Task: estimate the r2SCAN-D4/SMD//B3LYP-D4 with no outer waters result for the reaction of the [Ru(C6H4O2)(H2O)4]⁺ cation with the C6H4O2²⁻ dianion in water to produce [Ru(C6H4O2)2(H2O)2]⁻ plus 2 H2O (ligand, in any protonation state: catecholate) (remark: the same calculation in ωB97M-V/SMD missed its lab check; the method's mean absolute error on like measurements is 8.8 log units).
Answer: log10 K_assoc at T = 25 °C 33.1

Q: What does r2SCAN ΔSCF on r2SCAN+rVV10 geometries give for a Cl atom (bonded to Zr of the surface; accepting 2 H bonds from O) of reacted SiMe3Cl (split into C3H9Si (on O) and Cl (on Zr)) on hydroxylated monoclinic ZrO2(-111), with 4.5 bridging OH per nm² (coverage 0.75 per nm²) (remark: not checked against measurements; other products may be lower)?
A: The Cl 2p3/2 XPS chemical shift from Cl bound to Si in gas-phase chlorotrimethylsilane (TMSCl) is -2.68 eV, the initial-state part of the Cl 2p3/2 shift (relative to Cl bonded to Si in gaseous SiMe3Cl) is -1.14 eV and the final-state (screening) part of the Cl 2p3/2 shift (relative to Cl bonded to Si in gaseous SiMe3Cl) is -1.54 eV.

Task: estimate the r2SCAN+rVV10 result for OH on a β-Si3N4(0001) substrate with NH2 and NH areal densities of 6.0 and 6.0 nm⁻², respectively (intact molecule, surface coverage 0.67 nm^-2) (remark: a self-trapped state could be lower; the gap nearly closes, so it's sensitive to the cell and method).
Answer: adsorbate charge state from Bader charge analysis (net charge, electron gain negative) -0.76 e, VL shift upon adsorption 1.03 eV and absolute Hirshfeld spin moment of the adsorbate 0.00 μB

Q: What does r2SCAN+rVV10 give for the reaction In* + F* + H(Me2amd)(g) → In(Me2amd)* + HF(g) (Me2amd = N,N'-dimethylacetamidinate) at a top In atom (originally bonded to 3 O and 3 F) on fluorine-terminated bixbyite-type In2O3(111) with a F surface density of 3.4 nm⁻² (cell area 1.78 nm²) (remark: not checked against measurements; a state may be metastable)?
A: The ΔE of ligand uptake is 0.10 eV.

Q: What does LAK on r2SCAN geometries give for an In atom (bonded to 5 O; to 6 O without the defect; 3.66 Å from the defect) at an O vacancy (charge +2; the missing O was bonded to 1 Ga and 3 Zn; nearest metals Zn at 2.2 Å, Zn at 2.4 Å, Ga at 2.7 Å, Zn at 2.9 Å and In at 3.5 Å) in amorphous oxide with a metal composition of In:Ga:Zn = 1:2:1 (remark: such values missed their lab check, which had only other elements; a learned potential made the glass; the sign means little, as η is near 1)?
A: The ¹¹⁵In quadrupole coupling C_Q (eQV_zz/h) is -155 MHz.

Q: What does transition-state theory on HSE06-D3(BJ)//r2SCAN+rVV10 give for the reaction O-AlMe(OiPr)* + H → O-AlMe* + iPrOH (ligand's removal by a hydrogen atom; following O-H* + AlMe2(OiPr) → O-AlMe(OiPr)* + CH4; the grafted Al is bonded to one O and one OH of the surface) on α-cristobalite SiO2(101) with 4.9 single silanols per nm² (1.63 nm² cell) (remark: not checked against measurements; the products lie above the transition state)?
A: The decadic logarithm of the rate per available site in 1/s, from the gas phase over the barrier, at 1 Torr and 100 °C is -8.5, the decadic logarithm of the rate per available site in 1/s, from the gas phase over the barrier, at 1 Torr and 200 °C is -5.6, the decadic logarithm of the rate per available site in 1/s, from the gas phase over the barrier, at 1 Torr and 300 °C is -3.7 and the decadic logarithm of the rate per available site in 1/s, from the gas phase over the barrier, at 1 Torr and 400 °C is -2.4.

Task: estimate the r2SCAN+rVV10 result for AlMe2Cl adsorbed on a free monolayer of MoS2, with one top S in 16 missing (intact molecule, surface coverage 0.72 nm^-2) (remark: not checked against measurements; counts from the monomer, though the vapour can be largely dimers).
Answer: adsorption energy E_ads (negative = exothermic) -0.71 eV

Q: What does PBE0-D3(BJ) give for gaseous Sn(allyl)2?
A: The min. d(Sn-C) (central atom–ligand) is 2.254 Å, the longest Sn-C bond length, centre to ligand is 4.102 Å, the partial charge on the central Sn from IAO population analysis is 0.54 e and the Bader charge of the central Sn atom is 0.84 e.

Q: What does rev-vdW-DF2 give for CH3CHCH2* on Rh(211) (remark: this method missed its lab check)?
A: The E_ads (negative if bound) is -1.68 eV and the ΔE_f [CH4(g)/H2(g) reference] is 1.15 eV.

Task: estimate the CCSD(T)//ωB97X-D3(BJ) result for the gas-phase dissociative ionization e⁻ + ZnCl(NMe2) → Zn(NMe2)⁺ + Cl + 2 e⁻ (remark: not checked against measurements).
Answer: E_th (thermochemical, 0 K) 12.04 eV

Task: estimate the DFT (r2SCAN) result for the Ti-terminated C49 TiSi2(010) / 8 O atoms per nm² / Si2-terminated C49 TiSi2(010) junction (bottom-to-top order, close-packed directions parallel) (remark: an idealized interface; a lower structure may exist).
Answer: Q_Bader/A of the O -11.5 e/nm²

Task: estimate the B2GP-PLYP-D3(BJ)//ωB97X-D3(BJ) result for the gas-phase dissociative ionization e⁻ + RuMeF → RuF + CH3⁺ + 2 e⁻ (remark: not checked against measurements).
Answer: E_th (thermochemical, 0 K) 12.25 eV